Simulation summary

transition-state theory on r2SCAN-D4//PBE0-D3(BJ) gives the gas-phase reaction Zr(MeCp)2Me(OMe) → Zr(MeCp)2HMe + HCHO (remark: not checked against measurements; the saddle lies below the separated products) a log10 k_uni (s⁻¹) in the high-pressure limit at 200 °C of -13.3, a log10 k_uni (s⁻¹) in the high-pressure limit at 300 °C of -8.8 and a log10 k_uni (s⁻¹) in the high-pressure limit at 400 °C of -5.6.

r2SCAN with semicore states gives an O atom (bonded to 1 In, 1 Ga and 2 Zn at 1.89 to 2.17 Å) in a-InGaZnO4 (cooling rate 270 K/ps) (quenched, defect-free, sample ID 6) (remark: such values missed their lab check; a learned potential made the glass) a ¹⁷O quadrupole coupling constant (C_Q) of 1.82 MHz.

rev-vdW-DF2//r2SCAN+rVV10 gives a full inhibitor layer of pinacolborane (bound by HBpin → BC6H12O2* + ½ H2) on bare Mo(110) (1.54 nm² cell, 2.6 molecules per nm²) (remark: r2SCAN+rVV10 missed its lab check on layers' densities and losses; this form may be reached only by further steps) an average ΔE of reaction per molecule of -1.85 eV and an energy change on re-adsorption of the most loosely bound inhibitor molecule of -1.87 eV.

transition-state theory on rev-vdW-DF2//r2SCAN+rVV10 predicts that the reaction [C4H9O3P]H* + HfCp(NMe2)3 → [C4H9O3P]Hf(C5H5)(NMe2)2* + HNMe2 (HfCp(NMe2)3 = (cyclopentadienyl)tris(dimethylamido)hafnium) at a full inhibitor layer of butylphosphonic acid (bound by BuPO3H2 + OH* → PC4H10O3* + H2O; 3.3 per nm²), less one molecule per cell, on amorphous HfO2 with 6.7 OH per 100 Å² of surface (1.19 nm² surface unit cell, gas-phase pressure of 10 Pa) (remark: not checked against measurements; from a constrained structure, not a true saddle; one patch of a glass that a learned potential made; with estimated vibrations) has a log10 of the surface reaction rate constant relative to the adsorbed state, k in s⁻¹, T = 250 °C of 4.1.

r2SCAN gives an O atom (bonded to 1 In and 2 Ga; 3.00 Å from the defect) at interstitial H (charge +1; as a hydroxyl; nearest metals Ga at 2.3 Å, Zn at 2.4 Å, Ga at 2.5 Å, Zn at 2.7 Å and Ga at 2.9 Å) in amorphous 1:2:1 indium-gallium-zinc oxide (remark: not checked against measurements; a learned potential made the glass; without the cell's charged background, about 0.2 eV higher per unit of positive charge; with the core hole its sign may differ) an initial-state ΔBE(O 1s) vs. the O mean in the defect-free film of 0.34 eV and an initial-state O 1s core-level shift (CLS) from the same atom's binding energy in the pristine structure of -0.05 eV.

r2SCAN+rVV10 gives atomic F adsorbed on chlorinated α-Al2O3(0001), with 5.1 terminal Cl and 5.1 bridging OH per nm² (coverage 0.73 per nm², reacted: on 1 Al, Cl came loose from the slab, and in the surface 1 Al-Cl bond opened) (remark: not checked against measurements; other products may be lower) a ΔE_ads, reactive, from the gas phase (exothermic < 0) of -2.43 eV.

r2SCAN+rVV10 gives the band of the bend of SiH bonded to three Si (8 modes per cell) at the reacting site after the step Si-H* + MoO2Cl2 → Si-MoO2Cl* + HCl on Si(110), with one H on each top Si atom (1.3 nm² cell) (remark: the product may have lower forms) a lowest harmonic frequency in the band of 603 cm^-1 and a maximum harmonic wavenumber among the band's modes of 652 cm^-1.

ωB97M-V/C-PCM//B3LYP-D4 gives aqueous-phase Si–O bond scission via O-attack of NH2OH on the SiO2 model cluster Si(OH)3-OSiH3 (3 added explicit waters, c(etchant) = 1 mol/L, associative path instead of the lowest path located) (remark: this method missed its lab check) a ΔG‡(25 °C, largest rise from reactants or any earlier minimum) of 91.3 kJ/mol.

transition-state theory on HSE06-D3(BJ)//r2SCAN+rVV10 predicts that the reaction Ru(C6H6)(chd) → Ru(C6H6)* + chd (Ru(C6H6)(chd) = (benzene)(1,3-cyclohexadiene)ruthenium) on amorphous TiO2 with 4.1 OH per 100 Å² of surface (1.46 nm² surface unit cell, gas-phase pressure of 10 Pa) (remark: r2SCAN+rVV10 missed its lab check on sticking probabilities; a higher saddle may lie on the way; a lower path may exist; an upper limit; its electronic state is in doubt; one patch of a glass that a learned potential made; with estimated vibrations) has a log10 of the surface reaction rate constant relative to the adsorbed state, k in s⁻¹, T = 250 °C of -2.0.

LDA + Kubo-Greenwood on PBEsol geometries gives amorphous W65P35 (melt-quenched, atoms at rest) (remark: the same calculation in r2SCAN missed its lab check on glasses; a learned potential made the glass) a ρ(T → 0) of 167 μΩ-cm.

r2SCAN + Boltzmann transport with electron-phonon scattering gives TiBe [Pm-3m] (remark: this method missed its lab check on Hall coefficients for a constant mean free path) an ordinary Hall coefficient for ω_cτ ≪ 1 at 295 K (R_H < 0 for electrons) of 12.8 ×10⁻¹⁰ m³/C and a lattice-scattering-limited Hall mobility at 295 K of 58 cm²/Vs.

RPBE//rev-vdW-DF2 gives CH3CH(CH3)NCHCHNC(CH2)CH3* → CH3CH(CH3)NCHCHN* + CH3CCH2* on Ni/Si-terminated NiSi(111) a forward activation barrier from the adsorbed reactant of 1.33 eV and an E_TS relative to the gas-phase reactant of -0.79 eV.

r2SCAN + transition-state theory with a kT/h prefactor predicts that normal Zn-O bond near the interface of a-HfO2 on a-InGa3Zn2O8 (0.2 Å into the amorphous InGa3Zn2O8 from interface 2, total charge 0, reaction: Zn-O + H2 → Zn-H + H-O) (remark: one path at one site in one model; not checked against measurements) has a common logarithm of the zero-point-corrected back-reaction rate in s⁻¹ at 125 °C of 5.4 and a common logarithm of the zero-point-corrected back-reaction rate in s⁻¹ at 400 °C of 8.7.

PBE0-D3(BJ)//ωB97X-D3(BJ) predicts that the reactant complex of the gas-phase ligand exchange AlH(CH3)2 + SiH2I2 → Al(CH3)2I + SiH3I (singlet) (remark: not checked against measurements) has a relative enthalpy at 298 K (vs. separated reactants) of -36.6 kJ/mol.

LC-ωPBE-D3(BJ)/SMD//B3LYP-D4 predicts that the aqueous-phase F⁻ attack that cleaves the Si–N bond of the SiN_x model cluster SiF3-NHSiH3 (no further explicit waters, etchant at 1 mol/L, associative path) (remark: this method missed its lab check; rough, as its top isn't a saddle; with so few waters the separated reactants lie too high, so the etchant seems too reactive; ωB97M-V's Si-N barriers are far below those from measured etch rates) has a ΔG‡(25 °C, largest rise from reactants or any earlier minimum) of 235.0 kJ/mol and a per-bond log10 TST rate (rate in s⁻¹) for 1 M etchant at T = 25 °C of -28.4.

HISS gives interstitial H in amorphous In-Ga oxide (In:Ga = 1:2) (180-atom sample no. 1) (remark: a learned potential made the glass; the activation energy is too high, to judge by measurements) a long-range migration enthalpy E_m from the ground-state site, q = +1 of 1.60 eV.

HSE06 predicts that a Mg–H defect pair (Mg_Si–H_i) in 4H-SiC [P63mc] (4H polytype, charge 0, spin 1/2, on the quasi-cubic site of Si, about C1 symmetry, nucleus: C with 3 Si at 1.85 to 1.87 Å and 1 Mg at 2.07 Å, with the most spin) has a carbon-13 contact hyperfine coupling of 43.7 MHz, a ¹³C anisotropic hyperfine parameter b (A∥ = a + 2b) of 44.9 MHz, a Voronoi spin population of the atom of 0.463 electrons, a s-orbital spin population in the atom's PAW sphere of 0.015 electrons and a PAW-sphere p spin population of the atom of 0.253 electrons.

LAK on r2SCAN geometries gives an O atom (bonded to 1 In, 1 Ga and 1 Zn at 1.81 to 2.34 Å) in amorphous 1:1:4 indium-gallium-zinc oxide (quenched, defect-free, sample ID 4) (remark: such values missed their lab check; a learned potential made the glass) a ¹⁷O quadrupole coupling constant (C_Q) of 4.52 MHz.

HSE06 predicts that interstitial W in β-Ga2O3 [C2/m] (remark: a lower state may be missing; spin-orbit coupling matters here, and is left out; less sure for a partly filled d or f shell; an unsure finite-size correction; the host's gap may be too narrow; this method missed its lab check) has a (5+/6+) CTL above the VBM of 1.45 eV and a (5+/6+) CTL below the CBM of 2.78 eV.

HSE06-D3//r2SCAN+rVV10 gives (benzene)(1,3-cyclohexadiene)ruthenium adsorbed on amorphous Si2N2O with 1.7 NH2, 3.4 OH and 3.4 NH per nm² (adsorbed without dissociation, 0.85/nm²) (remark: not checked against measurements; one small patch, and a learned potential made the glass; the surface is metastable, as it has a lower form) an adsorption energy, negative when adsorption is favourable of -1.00 eV.

scalar-relativistic r2SCAN gives an isolated pair of neutral Na and Rh atoms (lowest electronic state found, classical scattering by the repulsive part of the potential, by centre-of-mass energy) (remark: not checked against measurements) a momentum transfer cross-section σ_mt at a collision energy of 100 eV of 3.35 Å², a momentum transfer cross-section σ_mt at a collision energy of 300 eV of 1.98 Å², a momentum transfer cross-section σ_mt at a collision energy of 1000 eV of 0.983 Å² and a momentum transfer cross-section σ_mt at a collision energy of 3000 eV of 0.466 Å².

ωB97X-D3(BJ) gives the protolytic elimination of CH3CHCH2 from Rh(CH2CHCH2)3 + N2H4 to form Rh(CH2CHCH2)2(NH2NH) in the gas phase an entropy change of the reaction at 298 K and 1 bar of 13.7 J/(mol K) and a zero-point energy correction to the reaction enthalpy of -2.7 kJ/mol.

a collision-limit estimate on ωB97M-V//PBE0-D3(BJ) predicts that the gas-phase reaction Ru(EtCp)Et(CO)2 → Ru(EtCp)Et(CO) + CO (remark: not checked against measurements) has a log10 k_∞ (s⁻¹), upper bound, 200 °C of 3.2, a log10 k_∞ (s⁻¹), upper bound, 300 °C of 5.8 and a log10 k_∞ (s⁻¹), upper bound, 400 °C of 7.6.

RPBE gives the Cu adatom on Al-terminated θ-CuAl2(001) (unreconstructed, termination with the lowest surface energy) (remark: the same calculation in r2SCAN missed its lab check on pure metals' adatoms) a migration energy E_m of 0.43 eV and a ΔE_f + ΔE_m for diffusive transport, stoichiometric crystal at 300 °C of 0.89 eV.